- bare Ru(0001), reaction Hf(OtBu)4 → Hf(OtBu)3* + OtBu* (Hf(OtBu)4 = tetrakis(tert-butoxo)hafnium) at a full inhibitor layer of bis(dimethylamino)dimethylsilane (bound by SiMe2(NMe2)2 → SiC6H17N2* + ½ H2; 1.9 per nm²), less one molecule per cell,, 1.57 nm² cell: r²SCAN+rVV10 Bader charge of the reacting Ru atom at the transition state 0.17 e, Bader charge of the reacting Hf atom at the transition state 2.58 e, Bader charge of the reacting O atom at the transition state -1.16 e